Sr-doped polar orthorhombic HfO$_2$ (Pca2₁) with Sr on 3.12% of cation sites and charge-compensating vacancies on 1.56% of O sites, Hf$_{31}$SrO$_{63}$ SQS supercell, one configuration, matched to the polar phase's (001) plane at -1% biaxial strain, own lowest-energy orientation by r2SCAN+rVV10 (remark: not checked against measurements) → total energy relative to the ferroelectric orthorhombic (Pca2_1) film 0.0 meV per formula unit